{"formula": "YAlN2", "sg": "R-3m", "xc": "SCAN", "computed band gap [eV]": 1.06}
{"formula": "Li3Cu3PAs", "sg": "P3m1", "case": "+1% uniaxial strain along [1-100]", "xc": "PBEsol", "density of states within about 0.2 eV of the Fermi level [states/eV per atom]": 0.062, "energy relative to the unstrained cell [meV/atom]": -0.110, "uniaxial stress, positive in tension [GPa]": 0.028}
{"formula": "galena (PbS)", "sg": "Fm-3m", "case": "-1% biaxial strain in the (001) plane", "xc": "PBE", "computed smallest direct gap [eV]": 0.441, "experiment": "unstrained PbS (rocksalt, Fm-3m): smallest direct gap = 0.41 eV (300 K)"}
{"formula": "CeFeSi", "sg": "P4/nmm", "xc": "PBE", "largest spin moment on one atom [μB]": 0.000}
{"formula": "LuNaO2", "sg": "R-3m", "case": "at 1.5 GPa", "xc": "r²SCAN", "volume [Å³ per atom]": 15.9}
{"formula": "α-cristobalite-like CO2", "sg": "P41212", "case": "+0.5% uniaxial strain along [001]", "xc": "PET-OMAD-S+D3(BJ) (machine-learned potential)", "energy relative to the unstrained cell [meV/atom]": 0.113, "uniaxial stress, positive in tension [GPa]": 0.974}
{"formula": "In4As3P", "sg": "P-43m", "case": "+2.4% biaxial strain in the (001) plane", "xc": "GFN1-xTB (tight binding)", "lowest optical phonon at the zone centre (negative if imaginary) [cm⁻¹]": 22.80}
{"formula": "NaCl-type RbBr", "case": "+3% biaxial strain in the (110) plane", "xc": "LDA", "mean electron effective mass [electron masses]": 0.34}